Ni2Ag2In5Bi (P3m1) (-1.5% biaxial strain in the (0001) plane) was studied in GGA-PBEsol (remark: doubtful), where its total energy per atom referenced to zero strain equals 3.097 meV atom⁻¹. Within GGA-PBEsol, ordered Ga0.6Al0.4P0.8Sb0.2 (Imm2) (+4.5% biaxial strain in the (001) plane, other dimensions held) is found to have a total energy per atom referenced to zero strain of 42.80 meV atom⁻¹ and a mean in-plane stress σ∥ (positive = tensile) of 6.461 GPa. Within r2SCAN+D3(BJ), ordered In0.125Ga0.875Te0.375Se0.625 (P3m1) (+3% biaxial strain in the (0001) plane) is found to have a total energy per atom referenced to zero strain of 14.29 meV atom⁻¹ and a mean in-plane stress σ∥ (positive = tensile) of 2.760 GPa. Within r²SCAN, Ba2TlPCl2 (P-6m2) (+3% biaxial strain in the (0001) plane) is found to have a total energy per atom referenced to zero strain of 10.43 meV atom⁻¹ and a mean in-plane stress σ∥ (positive = tensile) of 1.657 GPa. Co4ZnSi3 (R3) (-2.4% biaxial strain in the (0001) plane) was studied in SevenNet-l3i5 (machine-learned potential), where its total energy per atom referenced to zero strain equals 14.01 meV atom⁻¹ and its mean in-plane stress σ∥ (positive = tensile) equals -8.486 GPa. keatite (silicon(IV) oxide) (P43212) (-1.5% uniaxial strain along [001]) was studied in GGA-PBEsol, where its total energy per atom referenced to zero strain equals 0.264 meV atom⁻¹ and its uniaxial normal stress (compression negative) equals -0.132 GPa. SbS (P-3m1) (-0.5% biaxial strain in the (0001) plane) was studied in r2SCAN+D4, where its total energy per atom referenced to zero strain equals 0.370 meV atom⁻¹ and its mean in-plane stress σ∥ (positive = tensile) equals -0.458 GPa. Mn2RuAuSb2 (P-4m2) (+3% uniaxial strain along [110], other dimensions held) was studied in PET-OMat-S (machine-learned potential), where its total energy per atom referenced to zero strain equals 6.692 meV atom⁻¹ and its uniaxial normal stress (compression negative) equals 3.400 GPa. Ba2MgS2Br2 (I4/mmm) (+3.6% biaxial strain in the (001) plane, other dimensions held) was studied in MS-PBEl, where its total energy per atom referenced to zero strain equals 19.79 meV atom⁻¹ and its mean in-plane stress σ∥ (positive = tensile) equals 2.750 GPa. Within GGA-PBEsol, antiperovskite Ti3InN (-1.6% uniaxial strain along [001]) is found to have a total energy per atom referenced to zero strain of 0.138 meV atom⁻¹ and a uniaxial normal stress (compression negative) of -0.977 GPa. Sr2PdLiAs2 (P-6m2) (-1% uniaxial strain along [010]) was studied in PET-MAD-S 1.6 (machine-learned potential), where its total energy per atom referenced to zero strain equals 0.584 meV atom⁻¹ and its uniaxial normal stress (compression negative) equals -0.759 GPa. LiNbFeSn (F-43m) (-0.5% biaxial strain in the (001) plane) was studied in GGA-PBEsol, where its total energy per atom referenced to zero strain equals 0.689 meV atom⁻¹ and its mean in-plane stress σ∥ (positive = tensile) equals -1.401 GPa.